compound	case	functional	remark	result
bare Mo(110) versus β-Si3N4(0001) with 6.0 OH and 6.0 NH per nm²	initial uptake of MoOF4 with no inhibitor, precursor at 10 Pa	transition-state theory on optB88-vdW//r2SCAN+rVV10 (no better than guessing on published processes)	r2SCAN+rVV10 missed its lab check on sticking probabilities; first steps on ideal surfaces, not a film's selectivity; the slab has a lower form; this approach missed its lab check on selectivity; uptake on Mo(110) may be too high; uptake on hydroxylated Si3N4 is rough	log₁₀ of the uptake-rate ratio of Mo(110) to hydroxylated Si3N4 at 250 °C 4.7; log₁₀ of the uptake-rate ratio of Mo(110) to hydroxylated Si3N4 at 400 °C 4.4; log₁₀ of the uptake-rate ratio of Mo(110) to hydroxylated Si3N4 at 550 °C 4.3
N_i (intralayer) in free-standing monolayer 2H-MoSe2	-	r2SCAN+rVV10	the same atoms are lower as another defect; not checked against measurements	binding energy of the free neutral atom to the sheet (positive if bound) 1.91 eV
Ni(CO)3 + H2 → NiH2(CO)3 (gas phase, oxidative addition)	-	ωB97X-D3(BJ)	a species has a lower, rearranged form; the path may end in a higher isomer of the product	length of the broken H–H bond at the product geometry 2.97 Å; Mayer bond order between the formerly bonded H atoms in the product 0.13; length of the new nickel–hydrogen bond in the reaction product 1.49 Å; Ni–H Mayer bond order in the product (new bond) 0.68; Hirshfeld partial charge on Ni in the reaction product -0.05 e
bare Mo(110)	reaction PhPO3H2 → C6H6O3P* + H* (by C-H scission; PhPO3H2 = phenylphosphonic acid), 1.12 nm² cell	rev-vdW-DF2//r2SCAN+rVV10	not checked against measurements	reaction energy with the products still adsorbed, referenced to the separated reactants -3.90 eV
gaseous SiBr3	name: tribromosilyl radical	binary-encounter-Bethe (BEB) theory on Hartree-Fock orbitals with an ωB97M-V threshold	not checked against measurements	total electron-impact ionization cross section at 10 eV 0.179 Å²; total electron-impact ionization cross section at 12 eV 0.557 Å²; total electron-impact ionization cross section at 15 eV 2.72 Å²; total electron-impact ionization cross section at 20 eV 6.55 Å²; total electron-impact ionization cross section at 30 eV 11.1 Å²; total electron-impact ionization cross section at 50 eV 14.1 Å²
reaction Ir(CH3C(O)CHC(CH2)O)(acac)* → Ir(acac)* + CH3C(O)CHC(CH2)O* on Si-terminated IrSi(011) (axes b < a < c)	acac: acetylacetonate	optB88-vdW//rev-vdW-DF2	the same calculation in rev-vdW-DF2 missed its lab check; the barrier may be too low, as DFT didn't follow the whole path; the barrier may be far too high, as the path may not begin at the reactant's lowest pose	activation energy from the adsorbed reactant 0.87 eV
Σ59 (553)[1-10] symmetric tilt grain boundary in bcc W	-	PBEsol	not checked against measurements	work of separation into two free surfaces 5.18 J/m2
amorphous In-Ga-Zn oxide (In:Ga:Zn = 5:1:6)	-	HSE06	a learned potential made the glass; this method's gaps are too narrow, to judge by measurements; larger cells give narrower gaps	calculated band gap including tail states 2.17 eV
the third transition state in the aqueous cleavage of the Si-O bond of Si(OSiH3)2(OH)-OSiH3 (a cluster model of SiO2) by HF with H3O⁺	3 further explicit waters, etchant at 1 mol/L, its parts already together, associative path; at this point: Si-O breaks	B3LYP-D4/C-PCM	-	Si–O(leaving group) distance 2.234 Å; unsigned wavenumber of the imaginary mode 106 cm-1
fourth intermediate in the aqueous oxidation of the Ge-Si bond of Ge(OH)3-SiH3 (a cluster model of SiGe) by HO2⁻	3 further explicit waters, etchant at 1 mol/L, multistep oxidation; at this point: with the bond broken and nothing in its place	ωB97M-V/SMD//B3LYP-D4	-	charge of the central Ge in Knizia's intrinsic atomic orbital scheme 0.80 e; intrinsic atomic orbital (IAO) charge of the departing silicon 1.02 e
gaseous RuCl2⁺	quartet, cation of: ruthenium dichloride	r2SCAN-D4//ωB97X-D3(BJ)	-	relative electronic energy of the sextet (quartet = 0) 0.01 eV
amorphous InGaZnO4 of low density (5.24 g/cm³)	Zn atom (bonded to 4 O; 2.44 Å from the defect) at interstitial H (charge -1; as a hydroxyl; nearest metals Zn at 2.4 Å, In at 2.6 Å, In at 3.0 Å, Ga at 3.2 Å and Ga at 3.2 Å)	r²SCAN	such values missed their lab check; a learned potential made the glass; metals trap two of the electrons, and in HSE06 such forms are almost never as stable as charge +1; includes a lasting rearrangement of the glass	zinc-67 quadrupolar coupling C_Q -24.8 MHz; quadrupole asymmetry parameter η 0.40
clean Ru(0001) surface	bis(ethylcyclopentadienyl)ruthenium adsorbed on a full inhibitor layer of (dimethylamino)trimethylsilane (bound by SiMe3(NMe2) → SiC5H14N* + ½ H2; 1.9 per nm²), lateral cell area: 1.57 nm²	transition-state theory on r2SCAN+rVV10	not checked against measurements; with estimated vibrations	log10 of the first-order rate constant for molecular desorption in s⁻¹ at 150 °C 12.0
Si0.5Ge0.5(100)-(2×1) with one H per dimer atom, after Br substitution of 4.9 H per nm²	removal of one surface atom as GeBr(g), lateral cell area of 1.23 nm²	rev-vdW-DF2//r2SCAN+rVV10	not checked against measurements; an upper bound; one random arrangement of the alloy	minimum removal energy over the sites sampled, any ligands coming from the surface 4.47 eV
bond-breaking step that turns adsorbed Ti(NH3)Cl4 into adsorbed Ti(NH2)Cl4 plus hydrogen adatom on N/Ti-terminated TiN(100)	-	rev-vdW-DF2	a much lower path may exist	stretched N-H bond length in the TS geometry (bond breaking) 1.40 Å; transition-state imaginary-mode wavenumber with immobile slab atoms, sign dropped 1422 cm-1; net Bader charge of the adsorbate at the transition state -0.78 e; zero-point energy correction to the forward activation energy -0.15 eV
molybdenum–palladium neutral-atom pair in isolation	lowest state found, impact parameter b = 0, vs. Ecm	scalar-relativistic ωB97M-V	not checked against measurements	r_min at 1000 eV 0.688 Å; r_min at 3000 eV 0.4877 Å